Calculated properties

| formula | system | method | remark | reaction enthalpy at 298 K [eV] |
|---|---|---|---|---|
| reaction MoH2Cp2(g) + 6 O3(g) → Mo(s) + 8 CO2(g) + 2 CO(g) + 6 H2(g) | - | ωB97M(2) with measured sublimation enthalpies | the same calculation in ωB97M-V missed its lab check | -47.91 |
| reaction Ru(tmm)(CO)3(g) + 4 H2O(g) → Ru(s) + 7 CO(g) + 7 H2(g) | tmm: trimethylenemethane | ωB97M-V with measured sublimation enthalpies | this method missed its lab check | 5.70 |